Crystal  Case  Method  Remark  Lowest segregation energy, referenced to a substitutional site in bulk RuAl (negative values favour segregation) [eV]
Sn-for-Ru substitution at the Σ5 (310)[001] symmetric tilt grain boundary in RuAl of CsCl type  areal solute density 1/0.84 nm⁻²  GGA-PBEsol  not checked against measurements  -1.07